DFT (PBEsol) run on ordered CdS₀.₅Se₀.₅(112̄0) surface [#160], 8.4 Å film finished: surface energy per unit area = 0.4 J/m2